First-principles data

r2SCAN+rVV10 predicts that bis(N,N'-diisopropylacetamidinato)manganese adsorbed on bare Cu(111) slab (lateral cell area: 1.48 nm²) (remark: crowded by its periodic images; the adsorbed molecule has a nearly broken bond) has a supercell dipole moment change due to adsorption, positive when the positive end points to the vacuum of 1.20 e Å, a work function change ΔΦ on adsorption of -1.46 eV, a zero-point energy (ZPE) contribution to the adsorption energy of 0.03 eV and a harmonic adsorption entropy at 250 °C and 1 bar of -280 J/(mol K).

transition-state theory on optB88-vdW//r2SCAN+rVV10 gives the reaction Al(iBu)3 → Al(iBu)2* + iBu* (Al(iBu)3 = triisobutylaluminium) at a full inhibitor layer of butanethiol (bound by BuSH → C4H9S* + ½ H2; 6.1 per nm²), less one molecule per cell, on bare W(110) slab (cell footprint 1.48 nm², gas pressure set to 10 Pa) (remark: not checked against measurements; from a constrained structure, not a true saddle; the final products' energy is unknown; the inhibitors move aside, over an unknown barrier; the reference layer relaxed to a lower form; with estimated vibrations) a log10 of the net rate per site in s⁻¹ at 150 °C, ignoring competing reactions of -73.6, a log10 of the net rate per site in s⁻¹ at 250 °C, ignoring competing reactions of -60.2 and a log10 of the net rate per site in s⁻¹ at 350 °C, ignoring competing reactions of -51.2.

transition-state theory on r2SCAN+rVV10 predicts that dicarbonyl(cyclopentadienyl)(ethyl)ruthenium adsorbed on a full inhibitor layer of acetic acid (bound by AcOH → C2H3O2* + ½ H2; 5.6 per nm²) on clean (100) surface of TiN (cell footprint 1.78 nm², gas pressure set to 10 Pa) (remark: not checked against measurements; with estimated vibrations) has a log10 of the equilibrium fractional coverage by the intact molecule at 250 °C, ignoring reactions of -10.3.

transition-state theory on optB88-vdW//r2SCAN+rVV10 predicts that the reaction [C2H5O]* + Hf(NEtMe)4 → NEtMe* + [C2H5O]Hf(NEtMe)3 (Hf(NEtMe)4 = tetrakis(ethylmethylamido)hafnium) at a full inhibitor layer of ethanol (bound by EtOH + OH* → C2H5O* + H2O; 5.9 per nm²), less one molecule per cell, on amorphous HfO2 surface with an OH density of 6.7 nm⁻² (cell footprint 1.19 nm², gas pressure set to 10 Pa) (remark: not checked against measurements; from a constrained structure, not a true saddle; one patch of a glass that a learned potential made; with estimated vibrations) has a log10 of the reverse rate constant in s⁻¹ at 250 °C of -3.2 and a base-10 logarithm of the reactive sticking coefficient, 250 °C of -17.5.

ωB97M-V//r2SCAN+rVV10 predicts that the reaction O-H* + HfCp(NMe2)3 → O-Hf(NMe2)3* + CpH (HfCp(NMe2)3 = (cyclopentadienyl)tris(dimethylamido)hafnium) on OH-terminated 4H-SiC(0001) (one OH per surface Si atom) (lateral cell area: 0.98 nm²) (remark: not checked against measurements; on the hexagonally stacked one of this polytype's two terraces; other bonds change too) has a ΔE_r for non-interacting reactants going to non-interacting products of -1.22 eV.

transition-state theory on ωB97M-V//r2SCAN+rVV10 gives the reaction [C8H18O3P]* + Ru(tmm)(CO)3 → [C8H18O3P]Ru(tmm)(CO)2* + CO (Ru(tmm)(CO)3 = tricarbonyl(trimethylenemethane)ruthenium) at a full inhibitor layer of octylphosphonic acid (bound by OctPO3H2 + OH* → PC8H18O3* + H2O; 4.1 per nm²), less one molecule per cell, on amorphous SiO2 surface with an OH density of 4.1 nm⁻² (cell footprint 1.45 nm², gas pressure set to 10 Pa) (remark: not checked against measurements; an unconfirmed saddle; one patch of a glass that a learned potential made; the reference layer relaxed to a lower form; the slab has a lower form; with estimated vibrations) a k_B T² d ln k/dT for the reaction from the adsorbed state at 250 °C of 2.01 eV, a decadic logarithm of the rate coefficient in s⁻¹ for reaction out of the adsorbed state at 250 °C of -7.5, a log10 of the reverse rate constant in s⁻¹ at 250 °C of 9.0 and a base-10 logarithm of the reactive sticking coefficient, 250 °C of -20.1.

transition-state theory on ωB97M-V//r2SCAN+rVV10 predicts that the reaction O-[C3H9Si]* + HfCl4 → O-HfCl3* + [C3H9Si]Cl at a full inhibitor layer of (dimethylamino)trimethylsilane (bound by SiMe3(NMe2) + H* → SiC3H9* + C2H7N; 3.4 per nm²) on amorphous TiO2 surface with an OH density of 4.1 nm⁻² (cell footprint 1.46 nm², gas pressure set to 10 Pa) (remark: not checked against measurements; from a constrained structure, not a true saddle; includes a rearrangement of the surface; one patch of a glass that a learned potential made; the top may be a constrained point on the way into the layer; with estimated vibrations) has a log10 of the reverse rate constant in s⁻¹ at 250 °C of 0.8.

optB88-vdW//r2SCAN+rVV10 gives the reaction CCTBA → C12H9Co2O6* + H* (by C-H scission; CCTBA = dicobalt hexacarbonyl tert-butylacetylene) on bare Co(0001) slab (lateral cell area: 1.47 nm²) (remark: not checked against measurements) a reaction energy with the products still adsorbed, referenced to the separated reactants of -4.45 eV.

r2SCAN+rVV10 gives the reaction Hf(NMe2)4 → C8H23HfN4* + H* (by C-H scission; Hf(NMe2)4 = tetrakis(dimethylamido)hafnium) at a full inhibitor layer of (dimethylamino)trimethylsilane (bound by SiMe3(NMe2) → SiC5H14N* + ½ H2; 1.9 per nm²) on bare Ir(111) slab (lateral cell area: 1.59 nm²) a d_TS(C–H), reacting atoms of 1.64 Å, a d_TS(H–Ir), reacting atoms of 1.60 Å and a d_TS(C–Ir), reacting atoms of 2.41 Å.

transition-state theory on r2SCAN+rVV10 gives the reaction O-H* + Zr(NMe2)4 → O-Zr(NMe2)3* + HNMe2 (Zr(NMe2)4 = tetrakis(dimethylamido)zirconium) on disordered RuO2 layer on Ru(0001), with 3.8 OH per nm² (a model of ruthenium's native oxide) (cell footprint 1.57 nm², gas pressure set to 10 Pa) (remark: this method missed its lab check on sticking probabilities; includes a change of the surface's moments; includes a rearrangement of the surface; one patch of a glass that a learned potential made) a k_B T² d ln k/dT for the reaction from the adsorbed state at 250 °C of 0.05 eV, a log10 of the prefactor of the reaction from the adsorbed state in s⁻¹ at 250 °C of 12.8 and a decadic logarithm of the rate coefficient in s⁻¹ for reaction out of the adsorbed state at 250 °C of 12.4.

transition-state theory on HSE06-D3(BJ)//r2SCAN+rVV10 predicts that bis(ethylcyclopentadienyl)ruthenium adsorbed on a full inhibitor layer of 1,2-ethanedithiol (bound by ethanedithiol + NH2* → C2H5S2* + NH3; 3.4 per nm²) on amorphous Si3N4 film surface with NH2 and NH site densities of 4.3 and 4.3 nm⁻², respectively (lateral cell area: 1.16 nm²) (remark: not checked against measurements; crowded by its periodic images; one patch of a glass that a learned potential made; the reference layer relaxed to a lower form; the slab has a lower form; with estimated vibrations) has an Arrhenius activation energy of molecular desorption at 250 °C of 0.70 eV, a log10 of the first-order rate constant for molecular desorption in s⁻¹ at 150 °C of 9.9, a log10 of the first-order rate constant for molecular desorption in s⁻¹ at 250 °C of 11.5 and a log10 of the first-order rate constant for molecular desorption in s⁻¹ at 350 °C of 12.6.

r2SCAN+rVV10 predicts that the reaction [C4H12NSi]* + Ru(tmm)(CO)3 → [C4H12NSi]Ru(tmm)(CO)2* + CO (Ru(tmm)(CO)3 = tricarbonyl(trimethylenemethane)ruthenium) at a full inhibitor layer of bis(dimethylamino)dimethylsilane (bound by SiMe2(NMe2)2 + H* → SiC4H12N* + C2H7N; 2.0 per nm²) on amorphous MoO3 with an OH density of 4.1 nm⁻², as a model of native Mo oxide (lateral cell area: 1.46 nm²) (remark: an unconfirmed saddle; one patch of a glass that a learned potential made) has a q_Bader of the reacting N atom at the transition state of -1.48 e, a q_Bader of the reacting Ru atom at the transition state of 0.87 e and a q_Bader of the reacting C atom at the transition state of 1.11 e.

transition-state theory on optB88-vdW//r2SCAN+rVV10 predicts that the reaction Mo(CO)6 → Mo(CO)5* + CO* on adsorbate-free (111) surface of CoSi2 whose outermost trilayer is Si-Co-Si (cell footprint 1.10 nm², gas pressure set to 10 Pa) (remark: r2SCAN+rVV10 missed its lab check on sticking probabilities; a higher saddle may lie on the way; a lower, reacted state exists; includes a rearrangement of the surface; other bonds change too; the adsorbed molecule has a nearly broken bond; the product can fall back, so it assumes a further step that takes 1 s) has a log10 of the net rate per site in s⁻¹ at 150 °C, ignoring competing reactions of -4.3, a log10 of the net rate per site in s⁻¹ at 250 °C, ignoring competing reactions of -6.5, a log10 of the net rate per site in s⁻¹ at 350 °C, ignoring competing reactions of -8.0 and a log10 of the net rate per site in s⁻¹ at 450 °C, ignoring competing reactions of -9.1.

transition-state theory on optB88-vdW//r2SCAN+rVV10 predicts that the reaction C7H18NSi* + H2 → SiMe3(NEt2) + H* at a full inhibitor layer of (diethylamino)trimethylsilane (bound by SiMe3(NEt2) → SiC7H18N* + ½ H2; 1.9 per nm²) on bare Ru(0001) slab (cell footprint 1.57 nm², gas pressure set to 10 Pa) (remark: r2SCAN+rVV10 missed its lab check on layers' densities and losses; includes a rearrangement of the surface; other bonds change too; the adsorbed molecule has a nearly broken bond; the loss may only thin the layer; the saddle covers only part of the step) has a log10 of the net rate per site in s⁻¹ at 150 °C, ignoring competing reactions of 1.9, a log10 of the net rate per site in s⁻¹ at 250 °C, ignoring competing reactions of 2.2, a log10 of the net rate per site in s⁻¹ at 350 °C, ignoring competing reactions of 2.4 and a log10 of the net rate per site in s⁻¹ at 450 °C, ignoring competing reactions of 2.5.

r2SCAN+rVV10 predicts that the reaction Ru(C6H6)(chd) → C12H13Ru* + H* (by C-H scission, on the surface's metal atoms; Ru(C6H6)(chd) = (benzene)(1,3-cyclohexadiene)ruthenium) on bare cubic TaN(100), distorted (1.54 nm² cell) (remark: a structure isn't fully relaxed; the ideal slab's distortion is peculiar to this cell) has a d_TS(C–H) of the bond cleaved in the reaction of 1.50 Å, a lower bound on the imaginary frequency of the transition state of 698 cm^-1 and a zero-point energy difference between the transition state and the separated reactants of -0.25 eV.

ωB97M-V//r2SCAN+rVV10 predicts that the reaction N-H* + Hf(NEtMe)4 → N-Hf(NEtMe)3* + HNEtMe (Hf(NEtMe)4 = tetrakis(ethylmethylamido)hafnium) on NH2/H-terminated Si(100)-(2×1) (one of each per dimer, all NH2 on the same side of the dimer row) (lateral cell area: 1.18 nm²) (remark: not checked against measurements) has a reaction energy with the products still adsorbed, referenced to the separated reactants of -1.49 eV, a ΔE_r for non-interacting reactants going to non-interacting products of -0.67 eV and a product desorption energy of 0.83 eV.

transition-state theory on optB88-vdW//r2SCAN+rVV10 gives MoO2Cl2 adsorbed on a full inhibitor layer of aniline (bound by aniline → C6H6N* + ½ H2; 3.9 per nm²) on O-precovered Mo(110) (θ = 0.5 ML, threefold hollows, 2×1 structure) (lateral cell area: 1.82 nm²) (remark: not checked against measurements; with estimated vibrations) a log10 of the first-order rate constant for molecular desorption in s⁻¹ at 250 °C of 11.8 and a log10 of the first-order rate constant for molecular desorption in s⁻¹ at 400 °C of 12.8.

transition-state theory on r2SCAN+rVV10 gives MoCl5 adsorbed on a full inhibitor layer of 3-hexyne (bound by hexyne + H* → C6H11*; 2.7 per nm²) on a-WO3 surface (4.1 OH nm⁻²) representing the native oxide of tungsten (lateral cell area: 1.46 nm²) (remark: not checked against measurements; one patch of a glass that a learned potential made; with estimated vibrations) an Arrhenius activation energy of molecular desorption at 400 °C of 0.63 eV, a log10(ν_des / s⁻¹) for desorption of the intact molecule at 400 °C of 16.5, a log10 of the first-order rate constant for molecular desorption in s⁻¹ at 250 °C of 10.5, a log10 of the first-order rate constant for molecular desorption in s⁻¹ at 400 °C of 11.9 and a log10 of the first-order rate constant for molecular desorption in s⁻¹ at 550 °C of 12.7.

transition-state theory on rev-vdW-DF2//r2SCAN+rVV10 gives H2 adsorbed on a full inhibitor layer of trimethoxy(propyl)silane (bound by Si(nPr)(OMe)3 → SiC6H15O3* + ½ H2; 1.8 per nm²) on bare Pt(111) slab (cell footprint 1.67 nm², gas pressure set to 10 Pa) (remark: r2SCAN+rVV10 missed its lab check on layers' densities and losses) a log10 of the equilibrium fractional coverage by the intact molecule at 250 °C, ignoring reactions of -8.6.

r2SCAN+rVV10 predicts that the reaction C4H9S* → C4H9* + S* at a full inhibitor layer of butanethiol (bound by BuSH → C4H9S* + H*; 4.4 per nm²) on NiSi(010) (bare, space group Pnma, shortest axis b) (lateral cell area: 1.13 nm²) (remark: the slab has a lower form) has a d_TS(S–C) of the bond cleaved in the reaction of 2.45 Å and a lower bound on the imaginary frequency of the transition state of 220 cm^-1.

transition-state theory on rev-vdW-DF2//r2SCAN+rVV10 predicts that Si3H8 adsorbed on Si0.5Ge0.5(100)-2×1 surface with one hydrogen atom bonded to each end of every dimer (cell footprint 1.22 nm², gas pressure set to 10 Pa) (remark: not checked against measurements; one random arrangement of the alloy) has a log10 of the equilibrium fractional coverage by the intact molecule at 250 °C, ignoring reactions of -9.3.

rev-vdW-DF2//r2SCAN+rVV10 gives the reaction [C4H9S]* + MoO2Cl2 → Cl* + [C4H9S]MoO2Cl at a full inhibitor layer of butanethiol (bound by BuSH → C4H9S* + ½ H2; 6.5 per nm²), less one molecule per cell, on clean (110) surface of NiAl (lateral cell area: 0.92 nm²) (remark: not checked against measurements; from a constrained structure, not a true saddle; the products lie above the transition state; the reference layer relaxed to a lower form; the top may be a constrained point on the way into the layer) a TS energy relative to separated reactants of -0.43 eV.

transition-state theory on optB88-vdW//r2SCAN+rVV10 gives the reaction C4H9S* → C4H9* + S* at a full inhibitor layer of butanethiol (bound by BuSH → C4H9S* + H*; 5.1 per nm²) on clean C54-TiSi2(001) surface (lateral cell area: 1.57 nm²) (remark: r2SCAN+rVV10 missed its lab check on layers' densities and losses; the products may lie far above their lowest places; the slab has a lower form; with estimated vibrations) a log10 of the reverse rate constant in s⁻¹ at 250 °C of 9.0.

r2SCAN+rVV10 predicts that the reaction O-H* + MoO2(acac)2 → O-MoO2(acac)* + Hacac (MoO2(acac)2 = bis(acetylacetonato)dioxomolybdenum) at a full inhibitor layer of acetylacetone (enol) (bound by Hacac + OH* → C5H7O2* + H2O; 3.6 per nm²) on amorphous Al2O3 surface with an OH density of 7.2 nm⁻² (lateral cell area: 1.11 nm²) (remark: not checked against measurements; one patch of a glass that a learned potential made; the slab has a lower form) has a TS energy relative to separated reactants of 1.62 eV, a reaction energy with the products still adsorbed, referenced to the separated reactants of -0.07 eV and a ΔE_r for non-interacting reactants going to non-interacting products of 0.22 eV.